Calculated properties

thermal ALD of Ni2Si on Ni-terminated δ-Ni2Si(100) (axes b < a < c) from NiCp(NO), then SiH4, doses: 10 Pa for 2 s then 100 Pa for 10 s, with 5 s purges by a mean-field microkinetic model on RPBE//rev-vdW-DF2 (worse than guessing on published processes) (remark: this model missed its lab check; the precursor already loosens a ligand as it lands; the model has no sink for the precursor's carbon, so any that stays limits growth; saturation is unsure, as dense layers rebuild the surface; no growth of Ni2Si; that may be false, as this functional puts deposition too far uphill; not yet steady) -> net Si growth per cycle (100 °C) 0.0083 atoms/nm²
isolated MgO(100) slab of 8 cation planes built from the B1 (Fm-3m) phase, 2×2 cell, with 4 HF taken up on each face per 35 Å² cell by r²SCAN+rVV10 (remark: not checked against measurements; sensitive to the arrangement of H; the k-mesh can miss a band edge) -> ionisation energy (mean of both faces) 5.52 eV, electron affinity (mean of both faces) 1.14 eV, calculated band gap (counting any surface states) 4.38 eV
aqueous [Mn(C3H3O4)(H2O)4]⁺, octahedral, sextet, ligand bound by 2 carboxyl O, protonated at carboxyl O; ligand, in any protonation state: malonate by ωB97M-V/SMD//B3LYP-D4 with 12 explicit outer waters -> total intrinsic atomic orbital charge on the outer waters 0.35 e
theta-aluminum(III) oxide, H_i, net spin 0 μB at charge +1 and 1 μB at charge 0 by r²SCAN + one-dimensional multiphonon theory with HSE06 coupling (remark: one charge is never the lowest (negative U); from an extrapolated curve; other routes probably dominate; such values missed their lab check badly, and real capture can be far faster) -> direct multiphonon capture cross-section at 300 K (electron capture at charge +1) 1.7e-16 cm²